DFT results

| formula | symmetry | case | method | WF [eV] |
|---|---|---|---|---|
| Y6RuO12 | R-3 | (21-34) surface, ending in 2 O over Y2O | r2SCAN | 5.00 |
| Cu2GaAl3 | P-4m2 | (001) surface, ending in half a plane of Cu over 2 Al | r2SCAN | 4.19 |
| YB2C2 (001) surface | P4/mbm | top layer B2C2, then Y | r2SCAN | 5.61 |
| Sc6InS4 (001) surface | Cmcm | top layer a half-occupied layer of Sc, then S | r2SCAN | 2.25 |
| YIr3B2 (10-11) surface | P6/mmm | top layer a half-occupied layer of Ir, then B | r2SCAN | 4.17 |
| HfPtAl | P-62c | (0001) surface, ending in Pt over 3 Al | r2SCAN | 4.35 |
| V2C | P-3m1 | (0001) surface, ending in V over C | r2SCAN | 4.77 |
| PrMn4Al8 | I4/mmm | (101) surface, ending in Al over Al and Mn2Al2 | r2SCAN | 4.43 |
| BaRuZn2Ga (100) surface | P4/mmm | top layer BaZn, then RuZnGa | r2SCAN | 3.10 |
| Ca5AuZn2 (101) surface | I4/mcm | top layer Ca, then Zn | r2SCAN | 2.85 |
| Ti3Cu4 (110) surface | I4/mmm | top layer Ti3Cu4, then Ti3Cu4 | r2SCAN | 4.51 |
| CuMg7O8 | P4/mmm | (001) surface, ending in CuMgO2 over Mg2O2 | r2SCAN | 4.57 |
| murashkoite (iron monophosphide) | - | (011) facet, top layer P, then Fe | r2SCAN | 5.18 |
| Sc5Ag4Si6 (011) surface | Immm | top layer Ag, then Si | r2SCAN | 4.12 |
| Ba4InP4 | P42/nmc | (110) surface, ending in 2 Ba over 2 P | r2SCAN+rVV10 | 3.45 |
| Ta3Cr3C | Fd-3m | (110) surface, ending in half a plane of Cr over 2 Ta | r2SCAN | 4.02 |